First-principles data

compound & symmetry & system & method & remark & result \\
\hline
reactant-side complex along the gas-phase reaction path from MoOF4 + Si(OH)(NH2)3 to MoO(OSi(NH2)3)F3 + HF & - & singlet; second reactant: a molecular model of a silanol on nitride; surface modeled: silicon nitride & PBE0-D3(BJ)//ωB97X-D3(BJ) & not checked against measurements & enthalpy at 298 K relative to the separated reactants -98.7 kJ/mol \\
α-cristobalite SiO2(101) with 4.9 single Si-OH groups per nm² & - & reaction O-Ru(C5H5)* + N2H4 → O-Ru(NHNH2)* + CpH (co-reactant's ligand exchange; following O-H* + RuCp2 → O-Ru(C5H5)* + CpH; the grafted Ru is bonded to one O and one OH of the surface), 1.63 nm² cell & r2SCAN+rVV10 & - & length of the new Ru-N bond in the product 1.87 Å \\
pristine W(110) & - & Cl atom (bonded to 3 W of the surface; one of 4 alike) of the adsorbed product of the step MoCl3* → MoCl2* + Cl* (earlier: MoCl5 dissociates at its bond to Cl, then the fragment gives Cl to the face), coverage 0.88 per nm² & PBEsol ΔSCF on r2SCAN+rVV10 geometries & not checked against measurements; one Cl had left the Mo atom beforehand, which the equation doesn't show; the product may have lower forms & core-level Cl 2p3/2 binding-energy shift (relative to Cl bonded to H in gaseous HCl, after adding the adsorbate-free surface's work function) -2.95 eV \\
otherwise H-terminated Si(111) & - & reaction AsH3(g) → AsH2* + H* (dissociative adsorption) at two neighbouring top atoms (bare Si and bare Si), 1.15 nm² cell & RPBE//r2SCAN+rVV10 & r2SCAN+rVV10 missed its lab check on barriers; a barrierless path may exist & activation barrier (from the adsorbed state) 0.02 eV; transition-state energy (relative to the separated reactants) -0.31 eV; reverse barrier 1.95 eV \\
isolated slab with 6 metal-atom layers built from bulk P42/nmc HfO2 in the (110) orientation & - & indexed on a 3.6 × 3.6 × 5.2 Å cell, with 1 × (3 O replaced by 2 N) on each face per 26 Å² cell & r2SCAN+rVV10 & not checked against measurements; it may have no barrier to the lower form; only metastable & surface energy (mean of both faces, relative to the crystal and free NH3 and H2O at 0 K) 5.3 J/m²; energy relative to the bulk monoclinic (P21/c) phase and free NH3 and H2O at 0 K 1564.4 meV per cation; energy above the lowest structure found for this film 48 meV per cation; magnitude of the difference between its faces' vacuum levels 0.00 eV \\
one W atom on free-standing graphene with a six-atom hole (one ring) whose 6 rim atoms each carry one H & - & - & r2SCAN+rVV10 & this method missed its lab check & energy relative to the free atom (at the transition state for passing through) -0.72 eV; energy relative to bulk W (at the transition state for passing through) 7.64 eV; energy relative to an adatom on the pristine sheet (at the transition state for passing through) -0.13 eV \\
RuAl(110) (clean surface) & - & Cl atom (in Cl4Ta; bonded to Ta; one of 2 alike) of reacted TaCl5 (split into Cl4Ta (on Al and Ru) and Cl (on Al and Ru)), coverage 1.00 per nm² & PBEsol ΔSCF on r2SCAN+rVV10 geometries & not checked against measurements; other products may be lower & core-level Cl 2p3/2 binding-energy shift (relative to Cl bonded to Ta in gaseous TaCl5, the mean over its unlike such atoms, after adding the adsorbate-free surface's work function) -2.51 eV \\
interstitial O in the Si4O5N2/Si(001) interface region & - & 0.5 Å into the Si from interface 2, bonded to 2 Si at charge 0 & TASK & one site in one model; shallow levels aren't counted & stable charge across the gap of Si 0.00 e \\
a-In-Zn-O (cation ratio In:Zn = 2:1) & - & O atom (bonded to 2 In and 2 Zn; to 3 In and 2 Zn without the defect; 3.24 Å from the defect) at an O vacancy holding one H (charge +1; as H on metal; the missing O was bonded to 3 In; nearest metals In at 1.8 Å, In at 2.1 Å, In at 3.5 Å, In at 3.6 Å and In at 3.6 Å) & DFT-r2SCAN & such values missed their lab check; a learned potential made the glass; includes a lasting rearrangement of the glass & quadrupole coupling C_Q of ¹⁷O -2.66 MHz; field-gradient asymmetry η 0.55 \\
C (carbon) & Fd-3m & in shear on (001) along [100], other stresses relaxed & RPBE & - & true shear stress (at 21% shear strain) 99.6 GPa; true shear stress (at 24.5% shear strain) 110.3 GPa; true shear stress (at 28% shear strain) 118.2 GPa \\
F + Nb system (two neutral atoms in free space) & - & lowest electronic state found, classical scattering by the repulsive part of the potential, by centre-of-mass energy & scalar-relativistic r2SCAN & not checked against measurements & momentum-transfer cross section (at 100 eV) 2.69 Å²; momentum-transfer cross section (at 300 eV) 1.65 Å²; momentum-transfer cross section (at 1000 eV) 0.845 Å²; momentum-transfer cross section (at 3000 eV) 0.384 Å² \\
interstitial O in amorphous In-Zn-O with an In/Zn atomic ratio of 1/2 & - & mean over sites & DFT-r2SCAN & a learned potential made the glass; not checked against measurements, and a related check on crystals missed; the RPA puts such levels lower in energy & transition level below conduction band (0/-2) 0.52 eV \\
free-standing (001) slab of polar orthorhombic (Pca21) ZrO2 with 6 cation layers & - & polar axis c, with 1 × (O added as a peroxide) on each face per 27 Å² cell, faces named by its polarization as cut & r2SCAN+rVV10 & not checked against measurements; the film left that phase as it relaxed, and what it became depends on the search & spacing between cation layers 1 and 2 (counted from the polarization's positive face) 2.646 Å; spacing between cation layers 2 and 3 (counted from the polarization's positive face) 2.654 Å; spacing between cation layers 3 and 4 (counted from the polarization's positive face) 2.651 Å; spacing between cation layers 4 and 5 (counted from the polarization's positive face) 2.657 Å; spacing between cation layers 5 and 6 (counted from the polarization's positive face) 2.643 Å \\
gaseous Cu(OAc)2⁺ & - & singlet, cation of: bis(acetato)copper & ωB97X-D3(BJ) & - & Cu-O distance (center to ligand) 1.847 Å; smallest O-Cu-O angle 70 degrees; largest O-Cu-O angle 180 degrees \\
amorphous In-Ga-Zn oxide (In:Ga:Zn = 3:1:1) & - & O atom (bonded to 2 In and 1 Ga at 1.81 to 2.14 Å), defect-free, quenched sample 2 & DFT-r2SCAN & such values missed their lab check; a learned potential made the glass & quadrupole coupling C_Q of ¹⁷O 3.37 MHz; field-gradient asymmetry η 0.75 \\
LaB6 (lanthanum hexaboride) & Pm-3m & r2SCAN structure & r2SCAN + Boltzmann transport with a constant mean free path & this method missed its lab check & apparent carrier density from the size of the mean Hall coefficient at 295 K 4.27 ×10²² cm⁻³; Hall mobility at 295 K per nm of mean free path 0.884 cm²/(V s) \\